crystal; system; theory; remark; IR band intensity per simulation cell (sum over both field directions parallel to the surface) [km/mol]
Q³ α-cristobalite SiO2(101) surface (4.9 SiOH nm⁻²); "band of the O-H stretch of weakly hydrogen-bonded OH bonded to Si (the higher in wavenumber of 2 such; 4 modes per cell), 1.6 nm² cell"; DFT-PBEsol; "not checked against measurements; rough, from few k-points"; 1500